Ca₄YIn₅ (#123)
functional: r2SCAN
lattice constant a: 3.853 Å
lattice constant c: 18.77 Å
density: 4.906 g/cm³
mean distance to the nearest neighbour: 3.296 Å
shortest distance between two atoms: 3.268 Å